Computed values

Task: estimate the r²SCAN+rVV10 with HSE06 band edges result for the Mg₃Sb₂(101̄1)/hexagonal CdS(101̄0) heterojunction.
Answer: valence band offset (film relative to the substrate) 1.96 eV and conduction band offset (film relative to the substrate) 0.288 eV

Task: estimate the r²SCAN+rVV10 with HSE06 band edges result for the orthorhombic SrZrO₃(010)/KNbO₃(100) heterojunction.
Answer: valence band offset (film relative to the substrate) 0.626 eV and conduction band offset (film relative to the substrate) 2.64 eV

Task: estimate the r²SCAN+rVV10 with HSE06 band edges result for F-43m GaSb(110) on P42/mnm MnO2(110).
Answer: valence band offset (film relative to the substrate) 1.41 eV and conduction band offset (film relative to the substrate) 0.254 eV

Task: estimate the r²SCAN+rVV10 with HSE06 band edges result for the SrF₂(111)/Mg₂Sn(111) heterojunction.
Answer: valence band offset (film relative to the substrate) -7.53 eV and conduction band offset (film relative to the substrate) 1.50 eV